We ran HSE06 on r2SCAN geometries on a Ga atom (bonded to 5 O; to 4 O without the defect; 3.07 Å from the defect) at an O vacancy holding one H (charge +1; as H on metal; the missing O was bonded to 2 Ga and 1 Zn; nearest metals Ga at 1.8 Å, Zn at 2.0 Å, Ga at 2.5 Å, Zn at 3.1 Å and Ga at 3.3 Å) in a-GaZnO (Ga:Zn = 2:1) (remark: such values missed their lab check; a learned potential made the glass) and found that its quadrupole coupling C_Q of ⁷¹Ga is 14.0 MHz. We ran HSE06 on r2SCAN geometries on a Ga atom (bonded to 5 O; 3.88 Å from the defect) at interstitial H (charge -1; as H on metal; nearest metals Ga at 1.6 Å, Zn at 1.8 Å, Ga at 2.9 Å, In at 3.0 Å and Ga at 3.2 Å) in amorphous InGaZnO₄ (remark: such values missed their lab check; a learned potential made the glass; usually not the lowest form at this charge; the sign means little, as η is near 1) and found that its quadrupole coupling C_Q of ⁷¹Ga is 10.3 MHz. We ran HSE06 on r2SCAN geometries on a Ga atom (bonded to 5 O; 3.75 Å from the defect) at interstitial H (charge -1; as a hydroxyl; nearest metals Zn at 2.4 Å, In at 2.6 Å, In at 2.7 Å, In at 2.7 Å and In at 2.8 Å) in amorphous indium gallium zinc oxide with an atomic ratio of In:Ga:Zn = 5:1:3 (remark: such values missed their lab check; a learned potential made the glass; it may ionize in a larger cell; metals trap two of the electrons, and in HSE06 such forms are almost never as stable as charge +1) and found that its quadrupole coupling C_Q of ⁷¹Ga is -26.3 MHz. We ran r²SCAN on a Ga atom (neighbours O at 1.81, 1.84 and 1.85 Å; H at 1.73 Å; nearest metal Zn at 2.95 Å; 1.73 Å from the defect) at an O vacancy holding two H (charge +2; as one H on metal and a hydroxyl; the missing O was bonded to 1 In, 1 Ga and 2 Zn; nearest metals Ga at 1.9 Å, Zn at 2.0 Å, Zn at 2.2 Å, In at 3.1 Å and Ga at 3.5 Å) in amorphous indium gallium zinc oxide with an atomic ratio of In:Ga:Zn = 1:3:6 (remark: such values missed their lab check; a learned potential made the glass) and found that its quadrupole coupling C_Q of ⁷¹Ga is 26.6 MHz and its field-gradient asymmetry η is 0.18. When a Ga atom (bonded to 5 O; 3.56 Å from the defect) at an O vacancy holding one H (charge +1; as H on metal; the missing O was bonded to 1 In, 1 Ga and 1 Zn; nearest metals Ga at 1.9 Å, Zn at 2.3 Å, In at 2.6 Å, Zn at 3.0 Å and In at 3.5 Å) in amorphous indium gallium zinc oxide with an atomic ratio of In:Ga:Zn = 4:2:3 is calculated with LAK on r2SCAN geometries (remark: such values missed their lab check; a learned potential made the glass), the quadrupole coupling C_Q of ⁷¹Ga is 19.1 MHz. When a Ga atom (neighbours O at 1.75, 1.83, 1.84 and 2.17 Å; nearest metal Ga at 2.77 Å; 2.64 Å from the defect) at an O vacancy (charge +2; the missing O was bonded to 3 Ga; nearest metals Ga at 2.5 Å, Ga at 2.6 Å, Ga at 2.8 Å, Zn at 3.5 Å and Ga at 3.6 Å) in amorphous indium gallium zinc oxide with an atomic ratio of In:Ga:Zn = 1:2:1 is calculated with r²SCAN (remark: such values missed their lab check; a learned potential made the glass; includes a lasting rearrangement of the glass), the quadrupole coupling C_Q of ⁷¹Ga is 45.3 MHz and the field-gradient asymmetry η is 0.39. We ran LAK on r2SCAN geometries on a Ga atom (bonded to 4 O; 3.26 Å from the defect) at interstitial H (charge +1; as a hydroxyl; nearest metals Ga at 2.5 Å, In at 2.6 Å, Zn at 2.7 Å, Ga at 2.9 Å and Ga at 3.3 Å) in amorphous indium gallium zinc oxide with an atomic ratio of In:Ga:Zn = 1:3:2 (remark: such values missed their lab check; a learned potential made the glass) and found that its quadrupole coupling C_Q of ⁷¹Ga is 14.9 MHz. We ran r²SCAN on a Ga atom (bonded to 4 O at 1.80 to 1.89 Å) in amorphous indium gallium zinc oxide with an atomic ratio of In:Ga:Zn = 1:1:2 (melt-quench model no. 3, without defects) (remark: such values missed their lab check; a learned potential made the glass) and found that its quadrupole coupling C_Q of ⁷¹Ga is 16.2 MHz and its field-gradient asymmetry η is 0.71.